We ran r2SCAN+rVV10 on trigonal La2O3(0001) with a cubic C(111) overlayer and found that its shortest interfacial contact distance is 1.46 Å.